Simulation summary

crystal	symmetry	functional	remark	ordinary weak-field Hall coefficient at 295 K (negative if electron-like) [×10⁻¹⁰ m³/C]	phonon-limited Hall mobility at 295 K [cm²/(V s)]
cubic Al2IrLi	Fm-3m, no. 225	PBEsol + Boltzmann transport with electron-phonon scattering	the same calculation in r2SCAN missed its lab check on Hall coefficients for a constant mean free path	0.881	9.3